Crystal, System, Functional, Remark, (+1/-1) charge transition level above the VBM of orthorhombic HfO2 [eV]
interstitial H near the interface of orthorhombic HfO2(100) on amorphous SiO2, "3.5 Å into the orthorhombic HfO2 from interface 1, bonded to 1 O at charge +1, bonded to 3 Hf at charge -1", HISS, one site in one model; the same calculation in HSE06 missed its lab check, 4.66